{"formula": "BaSi2O5", "sg": "C2/c, no. 15", "xc": "r²SCAN", "energy above the convex hull [meV per atom]": 0.0, "cohesion energy [eV/atom]": 6.37, "density [g cm⁻³]": 3.72, "experimental value": "BaSi2O5 (Pnma): density = 3.73 g/cm³"}
{"formula": "Sr3WO6", "sg": "P2_1/c, no. 14", "xc": "r²SCAN", "energy above the convex hull [meV per atom]": 6, "cohesion energy [eV/atom]": 6.03, "density [g cm⁻³]": 6.11, "formation energy E_f calculated with spin–orbit coupling (SOC) [eV/atom]": -2.982}